Computed values

With PBE0-D3(BJ)//ωB97X-D3(BJ), we obtain for dissociative electron attachment to gas-phase SiCl(NH2) yielding Cl⁻ and Si(NH2) (remark: not checked against measurements) a 0 K thermochemical threshold energy of 0.93 eV. Calculations on the capture of a free electron by vapor-phase Zr(OH)2 with dissociation to Zr(OH)⁻ + OH with B2GP-PLYP-D3(BJ)//ωB97X-D3(BJ) (remark: not checked against measurements; a ground state's spin is unsure; spin-contaminated) yield a 0 K thermochemical threshold energy of 5.10 eV. With r2SCAN-D4//ωB97X-D3(BJ), we obtain for dissociative electron attachment to gas-phase FeI(CO)3 yielding I⁻ and Fe(CO)3 (remark: not checked against measurements; a ground state's spin is unsure) a 0 K thermochemical threshold energy of -0.56 eV. Calculations on the gas-phase dissociative ionization e⁻ + SbO2Br → SbOBr + O⁺ + 2 e⁻ with r2SCAN-D4//ωB97X-D3(BJ) (remark: not checked against measurements) yield a 0 K thermochemical threshold energy of 16.07 eV. Calculations on the gas-phase dissociative electron attachment e⁻ + TiOI → TiI + O⁻ with CCSD(T)//ωB97X-D3(BJ) (remark: not checked against measurements; some of this molecule's thresholds have a large triples correction) yield a 0 K thermochemical threshold energy of 5.94 eV. With CCSD(T)//ωB97X-D3(BJ), we obtain for the gas-phase dissociative ionization e⁻ + pyrazine → C4H3N2⁺ (SMILES [c]1cnccn1) + H + 2 e⁻ a 0 K thermochemical threshold energy of 12.52 eV. With r2SCAN-D4//ωB97X-D3(BJ), we obtain for the W(CO)4⁺ + CO + 2e⁻ channel in electron ionization of gas-phase W(CO)5 (remark: not checked against measurements) a 0 K thermochemical threshold energy of 10.44 eV. With r2SCAN-D4//ωB97X-D3(BJ), we obtain for the electron-induced ion-pair dissociation of gaseous La(SiH3)3 into SiH3⁻ and rearranged La(SiH3)2⁺ (remark: not checked against measurements) a 0 K thermochemical threshold energy of 6.19 eV. Calculations on dissociative electron attachment to gas-phase OsF producing Os⁻ and F with PBE0-D3(BJ)//ωB97X-D3(BJ) (remark: not checked against measurements; includes a large, rough spin-orbit shift) yield a 0 K thermochemical threshold energy of 3.41 eV. Calculations on dissociative electron attachment to gas-phase SnHCl2 yielding H⁻ and SnCl2 with B2GP-PLYP-D3(BJ)//ωB97X-D3(BJ) (remark: not checked against measurements) yield a 0 K thermochemical threshold energy of 0.38 eV. Calculations on the gas-phase dissociative ionization e⁻ + RhCp(CO)(NCMe) → RhCp(NCMe) + CO⁺ + 2 e⁻ (NCMe: acetonitrile) with B2GP-PLYP-D3(BJ)//ωB97X-D3(BJ) (remark: not checked against measurements) yield a 0 K thermochemical threshold energy of 16.60 eV. Calculations on the gas-phase dissociative ionization e⁻ + BMe(PH3) → BMe⁺ + PH3 + 2 e⁻ with CCSD(T)//ωB97X-D3(BJ) (remark: not checked against measurements; a ground state's spin is unsure) yield a 0 K thermochemical threshold energy of 8.88 eV. With CCSD(T)//ωB97X-D3(BJ), we obtain for dissociative electron attachment to gas-phase SiH2(PH3) yielding H⁻ and SiH(PH3) (remark: not checked against measurements) a 0 K thermochemical threshold energy of 2.48 eV. With B2GP-PLYP-D3(BJ)//ωB97X-D3(BJ), we obtain for the gas-phase dissociative ionization e⁻ + GaBr3 → GaBr2⁺ + Br + 2 e⁻ (remark: not checked against measurements) a 0 K thermochemical threshold energy of 11.26 eV. Calculations on the gas-phase dissociative electron attachment e⁻ + AlMe(CF3) → Al(CF3)⁻ + CH3 with r2SCAN-D4//ωB97X-D3(BJ) (remark: not checked against measurements) yield a 0 K thermochemical threshold energy of 1.12 eV. With PBE0-D3(BJ)//ωB97X-D3(BJ), we obtain for the gas-phase dissociative electron attachment e⁻ + TiCl3(OtBu) → TiCl3⁻ + OtBu (remark: not checked against measurements) a 0 K thermochemical threshold energy of 2.06 eV.